Computed values

InGa3TeSe3 (P3m1), neutral Se-on-Ga antisite (site 2 of 3), under +2% of biaxial strain in the (0001) plane (on the ordered crystal's own axes), 32-atom cell, from the pure elements by PET-OMAD-S (machine-learned potential) (remark: doubtful: it includes the strain energy of another functional's geometry) => defect formation energy 1.73 eV
(11-20) CuPt-type In₀.₅Ga₀.₅As surface, 8.3 Å thick film by PBEsol => electron affinity χ 3.94 eV
Cu2InScO4 (P-3m1) by PBE => volume per atom 13.7 Å3/atom
monoclinic ScIn₃Si₄O₁₄ (C2, monoclinic) by PBE => theoretical Eg 3.26 eV
CuPt-ordered Ga2PAs (R3m), neutral Ga vacancy (next to 1 As and 3 P), 28-atom cell by LDA => theoretical largest energy gap near the Fermi level 0.631 eV, theoretical ε(lowest unoccupied) − ε(highest occupied) 0.000 eV [measured: undoped GaP0.5As0.5 (alloy, F-43m): band gap 2.05 eV]
hexagonal KMgAs (P6₃mc, hexagonal) by HSE06@PBE => theoretical lowest direct band-gap energy E_dir 0.992 eV
monoclinic lithium zinc orthogermanate (C2/m, monoclinic) by MACE-MPA-0 (machine-learned potential) => bulk modulus K 109 GPa
(001) rock-salt zirconium(IV) carbide surface, 9.4 Å thick film by PBE => WF 3.90 eV [measured: ZrC (Fm-3m): work function 3.8 eV]
(100) orthorhombic lanthanum monosilicide surface (Cmcm, orthorhombic), 6.9 Å thick film by r2SCAN => electronic DOS in a window of about ±0.2 eV centered on the Fermi energy 0.722 states/eV per atom
(001) monoclinic Ta₃Ge₄Si₂ surface (C2, monoclinic), 6.7 Å thick film by r2SCAN (remark: doubtful: it includes the strain energy of another functional's geometry) => E_surf 2.18 J m⁻²
(010) orthorhombic ordered Mg₀.₅Zn₀.₅O surface (Pmc2₁, orthorhombic), 11.2 Å thick film by HSE06@PBE => ionization energy 6.52 eV
(110) tetragonal barium dioxide surface, 16.0 Å thick film by WC (remark: doubtful: it includes the strain energy of another functional's geometry) => E_surf 0.43 J m⁻²